According to RPBE//rev-vdW-DF2, the reaction Ru(cymene)(chd)* → Ru(cyclo[C(C(CH3)2)CHCHC(CH3)CHCH])(chd)* + H* on Ru(0001) precovered with 5.0 H per nm² (1.59 nm² cell, chd: 1,3-cyclohexadiene, cymene: p-cymene) (remark: the search may have missed a lower arrangement of the layer; the reactant is unbound in this method, so this means little) has an intrinsic activation energy of the surface step, from the adsorbed reactant of 0.49 eV.